{"compound": "copper(II) dichromate (CuCr₂O₇)", "space_group": "P2₁", "method": "r²SCAN+U+rVV10", "volumetric mass density [g cm⁻³]": 3.24, "energy above the convex hull of competing phases [meV/atom]": 61}
{"compound": "SnPb₃O₆", "space_group": "R3", "method": "DFT (r2SCAN)", "volumetric mass density [g cm⁻³]": 9.58, "energy above the convex hull of competing phases [meV/atom]": 69, "cohesion energy [eV atom⁻¹]": 4.18}
{"compound": "Ta₇Cs₄Se₁₄", "space_group": "P6₃/m", "method": "DFT (r2SCAN)", "volumetric mass density [g cm⁻³]": 6.77, "energy above the convex hull of competing phases [meV/atom]": 93, "cohesion energy [eV atom⁻¹]": 4.82}
{"compound": "Sn₂Ga₂Zn₃SiN₈", "space_group": "Pc", "method": "DFT (r2SCAN)", "volumetric mass density [g cm⁻³]": 6.13, "energy above the convex hull of competing phases [meV/atom]": 18, "cohesion energy [eV atom⁻¹]": 4.16}
{"compound": "NiMgSiO₄", "space_group": "P4₁22", "method": "r²SCAN+U", "volumetric mass density [g cm⁻³]": 4.45, "energy above the convex hull of competing phases [meV/atom]": 31}
{"compound": "Mo₃W₃In₂Se₃S₃", "space_group": "P6̄", "system": "spin-restricted", "method": "r²SCAN+rVV10", "volumetric mass density [g cm⁻³]": 7.85, "cohesion energy [eV atom⁻¹]": 5.14}
{"compound": "Hf₂BBi₂", "space_group": "P3̄m1", "method": "revTPSS", "volumetric mass density [g cm⁻³]": 11.49, "electronic DOS g(EF) [per eV per atom]": 0.29}
{"compound": "BaSrMg4N4", "space_group": "P-3m1", "method": "DFT (r2SCAN)", "volumetric mass density [g cm⁻³]": 4.18, "energy above the convex hull of competing phases [meV/atom]": 41, "cohesion energy [eV atom⁻¹]": 3.79}
{"compound": "AuTa16Mo7O48", "space_group": "P-1", "method": "r²SCAN+U", "volumetric mass density [g cm⁻³]": 8.70, "energy above the convex hull of competing phases [meV/atom]": 179}
{"compound": "Al₂Nb₃Hf₂Si₂", "space_group": "Pnma", "method": "DFT (r2SCAN)", "volumetric mass density [g cm⁻³]": 8.00, "energy above the convex hull of competing phases [meV/atom]": 34, "cohesion energy [eV atom⁻¹]": 6.03, "electronic DOS g(EF) [per eV per atom]": 0.31}
{"compound": "Be₂Zn₂HgS₅", "space_group": "P2/c", "method": "r²SCAN+rVV10", "volumetric mass density [g cm⁻³]": 4.61, "energy above the convex hull of competing phases [meV/atom]": 62, "cohesion energy [eV atom⁻¹]": 3.58}
{"compound": "CsSn2Nb3O10", "space_group": "Pmc21", "method": "DFT (r2SCAN)", "volumetric mass density [g cm⁻³]": 5.49, "energy above the convex hull of competing phases [meV/atom]": 63, "cohesion energy [eV atom⁻¹]": 5.87}
{"compound": "AlZn₄Cd₁₁PTe₁₅", "space_group": "Cm", "method": "HSEsol", "volumetric mass density [g cm⁻³]": 5.74, "energy above the convex hull of competing phases [meV/atom]": 34}
{"compound": "WYYbLiO₆", "space_group": "P2₁", "method": "DFT (r2SCAN)", "volumetric mass density [g cm⁻³]": 7.95, "energy above the convex hull of competing phases [meV/atom]": 16, "cohesion energy [eV atom⁻¹]": 6.31}
{"compound": "Bi₃Nd₄Te", "space_group": "I4/mmm", "method": "r²SCAN+rVV10", "volumetric mass density [g cm⁻³]": 8.29, "energy above the convex hull of competing phases [meV/atom]": -1, "electronic DOS g(EF) [per eV per atom]": 0.26}
{"compound": "Nb₂TeSe₃I₄", "space_group": "Cm", "method": "r²SCAN+rVV10", "volumetric mass density [g cm⁻³]": 5.66, "energy above the convex hull of competing phases [meV/atom]": 10, "cohesion energy [eV atom⁻¹]": 3.63}
{"compound": "potassium bismuthate (KBiO₃)", "space_group": "R3̄", "method": "DFT (r2SCAN)", "volumetric mass density [g cm⁻³]": 5.75, "energy above the convex hull of competing phases [meV/atom]": -55, "cohesion energy [eV atom⁻¹]": 3.62}
{"compound": "Pt₃Co₂", "space_group": "I4/mmm", "method": "DFT (r2SCAN)", "volumetric mass density [g cm⁻³]": 16.98, "energy above the convex hull of competing phases [meV/atom]": 3, "cohesion energy [eV atom⁻¹]": 5.44, "electronic DOS g(EF) [per eV per atom]": 0.68}
{"compound": "Al₈C₃N₄", "space_group": "Cm", "method": "DFT (r2SCAN)", "volumetric mass density [g cm⁻³]": 3.13, "energy above the convex hull of competing phases [meV/atom]": 49, "cohesion energy [eV atom⁻¹]": 5.64, "experimental value": "Al8C3N4 (R-3m): density 3.05 g/cm³"}
{"compound": "Te₂S₃O₁₃", "space_group": "C2", "method": "r²SCAN+rVV10", "volumetric mass density [g cm⁻³]": 3.58, "energy above the convex hull of competing phases [meV/atom]": 46, "cohesion energy [eV atom⁻¹]": 4.05}
{"compound": "titanium(IV) telluride (TiTe₂)", "space_group": "P3̄1c", "method": "r²SCAN+rVV10", "volumetric mass density [g cm⁻³]": 5.79, "energy above the convex hull of competing phases [meV/atom]": 23, "cohesion energy [eV atom⁻¹]": 4.12, "electronic DOS g(EF) [per eV per atom]": 0.45, "experimental value": "TiTe2 (P-3m1): density 6.28 g/cm³, cohesive energy 3.84 eV per atom (heats of formation)"}
{"compound": "V₅HTe₄", "space_group": "I4/m", "method": "DFT (PBEsol)", "volumetric mass density [g cm⁻³]": 7.16, "energy above the convex hull of competing phases [meV/atom]": -1, "electronic DOS g(EF) [per eV per atom]": 0.62}
{"compound": "MgYF₅", "space_group": "C2/c", "method": "DFT (PBEsol)", "volumetric mass density [g cm⁻³]": 3.52}
{"compound": "monoclinic MoO2", "space_group": "P21/c", "method": "r²SCAN+rVV10", "volumetric mass density [g cm⁻³]": 6.51, "energy above the convex hull of competing phases [meV/atom]": -63, "cohesion energy [eV atom⁻¹]": 6.06, "electronic DOS g(EF) [per eV per atom]": 0.16, "experimental value": "density 6.47 g/cm³ (given as specific gravity), cohesive energy 5.9898 eV per atom (monoclinic, 0 K)"}
{"compound": "SrBaC₃", "space_group": "P1̄", "method": "r²SCAN+rVV10", "volumetric mass density [g cm⁻³]": 4.64, "energy above the convex hull of competing phases [meV/atom]": 14, "cohesion energy [eV atom⁻¹]": 5.62}
{"compound": "SF₈", "space_group": "R3̄", "method": "r²SCAN+rVV10", "volumetric mass density [g cm⁻³]": 2.50, "energy above the convex hull of competing phases [meV/atom]": 14, "cohesion energy [eV atom⁻¹]": 2.66}
{"compound": "thallium bismuth ditelluride (TlBiTe₂)", "space_group": "R3̄m", "method": "r²SCAN+rVV10", "volumetric mass density [g cm⁻³]": 7.97, "energy above the convex hull of competing phases [meV/atom]": -37, "cohesion energy [eV atom⁻¹]": 2.80, "experimental value": "density 8.15 g/cm³ (X-ray density)"}
{"compound": "wurtzite gallium(III) antimonide", "space_group": "P6₃mc", "method": "r²SCAN+rVV10", "volumetric mass density [g cm⁻³]": 5.59, "energy above the convex hull of competing phases [meV/atom]": 12, "cohesion energy [eV atom⁻¹]": 3.09, "experimental value": "GaSb (F-43m): density 5.62 g/cm³ (298 K), cohesive energy 2.99 eV per atom (enthalpy of atomisation)"}
{"compound": "La3Fe2CrO9", "space_group": "I212121", "method": "r²SCAN+U", "volumetric mass density [g cm⁻³]": 6.66, "energy above the convex hull of competing phases [meV/atom]": 8}
{"compound": "ScSb3Te6", "space_group": "R-3m", "method": "r²SCAN+rVV10", "volumetric mass density [g cm⁻³]": 6.03, "energy above the convex hull of competing phases [meV/atom]": 8, "cohesion energy [eV atom⁻¹]": 3.21}
{"compound": "Ir₂Cs₃Ge₂", "space_group": "I4/mmm", "method": "r²SCAN+rVV10", "volumetric mass density [g cm⁻³]": 5.22, "cohesion energy [eV atom⁻¹]": 3.90, "electronic DOS g(EF) [per eV per atom]": 0.529}
{"compound": "LaBiSe", "space_group": "P4/nmm", "method": "r²SCAN+rVV10", "volumetric mass density [g cm⁻³]": 8.07, "energy above the convex hull of competing phases [meV/atom]": -73, "cohesion energy [eV atom⁻¹]": 4.84, "electronic DOS g(EF) [per eV per atom]": 0.06}